compound & symmetry & functional & remark & ΔE$_{f}$ [eV atom⁻¹] \\
\hline
rhombohedral BiGa$_{2}$FeO$_{6}$ & R3 & GGA-PBEsol & not the ground state & -1.5 \\
tetragonal FeRh$_{2}$Ag & P4/mmm & SevenNet-0 (machine-learned potential) & not the ground state; doubtful: it relaxed to a cell whose proportions differ from the given one's by over 8% & 0.1 \\
cubic NbNi$_{5}$ & F$\bar{4}$3m & HSE06 & doubtful: it includes the strain energy of another functional's geometry & -0.1 \\
monoclinic Cs$_{4}$IrS$_{4}$ & C2/m & GGA-PBEsol & not the ground state & -0.8 \\
orthorhombic Sc$_{2}$S$_{2}$Te & Immm & r²SCAN & - & -1.9 \\
trigonal HfZrRu$_{2}$N$_{4}$ & P3m1 & RPA@r2SCAN & doubtful: it includes the strain energy of another functional's geometry & -0.4 \\
Ru8Ge & I4/mmm & GGA-PBEsol & - & 0.1 \\
tetragonal Ti$_{2}$Ru$_{2}$In & P4/mbm & PET-OMat-S (machine-learned potential) & - & -0.3 \\
orthorhombic Hf$_{2}$Zn$_{3}$Si & Fmmm & r2SCAN+SOC & doubtful: it includes the strain energy of another functional's geometry & -0.4 \\
cubic Au$_{2}$SnSb & Fd$\bar{3}$m & GGA-PBEsol & - & -0.1 \\
orthorhombic Sr$_{3}$Pd$_{3}$Ga$_{2}$Sn & Imm2 & SevenNet-l3i5 (machine-learned potential) & - & -0.7 \\
trigonal MnTiSb$_{2}$ & P$\bar{3}$m1 & AM05 & doubtful: it includes the strain energy of another functional's geometry & -0.2 \\